With GGA-PBEsol, we obtain for the Ba2ScO4 (100) surface [I4/mmm] (film 8.3 angstroms in thickness) a DOS near E_F (about ±0.2 eV) of 1.077 states/eV per atom. Calculations on TiV2Ir [F-43m] with GGA-PBEsol yield a DOS near E_F (about ±0.2 eV) of 0.714 states/eV per atom, a mean Fermi speed of 3.808 10⁵ m/s, a shear modulus (VRH average) of 88.43 GPa, a VRH Young's modulus of 235.3 GPa, an elastic stiffness coefficient c11 of 384.5 GPa and an elastic stiffness coefficient c12 of 155.1 GPa. Calculations on the La3Ni2Ge2 (100) surface [Immm] (film 10.6 angstroms in thickness) with GGA-PBEsol yield a DOS near E_F (about ±0.2 eV) of 0.820 states/eV per atom. With r²SCAN, we obtain for the fluorite-type PtSn2 (110) surface [Fm-3m] (film 11.4 angstroms in thickness) a DOS near E_F (about ±0.2 eV) of 0.395 states/eV per atom. Calculations on the SrAgIn2Sn (100) surface [I4mm] (film 9.2 angstroms in thickness) with BEEF-vdW (remark: doubtful) yield a DOS near E_F (about ±0.2 eV) of 0.548 states/eV per atom. Calculations on the L12 NbRh3 (111) surface (film 6.7 angstroms in thickness) with r²SCAN yield a DOS near E_F (about ±0.2 eV) of 0.986 states/eV per atom. With HSE, we obtain for a thin film exposing the (100) face of IrSn4 (ca. 13 Å thick, outermost tin exchanged for germanium) a DOS near E_F (about ±0.2 eV) of 0.340 states/eV per atom. With r²SCAN, we obtain for MgGa2Al2 [I4/mmm] a DOS near E_F (about ±0.2 eV) of 0.265 states/eV per atom.